ωB97M-V//r²SCAN+rVV10 predicts that the reaction SiH2(g) + H* → SiH3* (insertion in a surface bond) at a surface Si atom on H-covered Si(110) (1.25 nm² cell) (remark: not checked against measurements; a structure isn't fully relaxed) has an adsorption energy before reaction (negative if bound) of -0.84 eV and a reaction energy (from the separated reactants to the product) of -2.60 eV.
r²SCAN+rVV10 predicts that the etch step (*O)3SiF + HF(g) → (*O)2SiF2 + *OH (HF breaking the Si-O back bond) on amorphous SiO$_{2}$ surface with 1.4 free OH/nm² (reacting Si: initial d(Si-F) = 1.58 Å, d(Si-O) = 1.62, 1.64, 1.66 Å, 1.66 Å bond broken, 1.45 nm² supercell) (remark: not checked against measurements; one patch of a glass that a learned potential made; one site of one small amorphous model; the surface is metastable, as it has a lower form) has an adsorption energy before reaction (negative if bound) of -0.47 eV, a reaction energy (from the separated reactants to the product) of -1.96 eV and a reaction energy (from the separated reactants to the product, at the best site found) of -2.01 eV.